DFT results

4H-SiC (P63mc), Si on C's site next to vanadium (V, which isn't a vacancy) on Si's site, 4H polytype, charge -1, spin 1, on the quasi-cubic site of C and the quasi-cubic site of Si, about C3v symmetry, nucleus: V with 4 C at 2.00 to 2.42 Å and 4 Si at 2.28 to 2.65 Å, part of the defect and with the most spin / PBEsol on HSE06 geometries (remark: transition-metal guests' couplings missed their lab check; the orbital term is left out, and may be large) / A_iso(⁵¹V): -49.6 MHz / b(⁵¹V) (A∥ = a + 2b): 30.8 MHz